Calculations on a free-standing (-111) film of 6 cation layers cut from monoclinic (P21/c) HfO2 (bare, doped with 1 Si for Hf per 44 Å² cell, dopants in the outermost cation layer) with r2SCAN on r2SCAN+rVV10 geometries (remark: not checked against measurements) yield a solution energy (taking up α-cristobalite and giving off monoclinic HfO2) of 1.111 eV per Si and a change on doping in the vacuum-level step (face near the dopants minus far face) of 0.77 eV. With r2SCAN+rVV10, we obtain for a free-standing (-111) film of 6 cation layers cut from monoclinic (P21/c) ZrO2 (bare, doped with 1 Si for Zr per 44 Å² cell, dopants in the middle layers) (remark: not checked against measurements) a solution energy (taking up α-cristobalite and giving off monoclinic ZrO2) of 2.078 eV per Si and a magnitude of the change on doping in the vacuum-level step of 0.45 eV.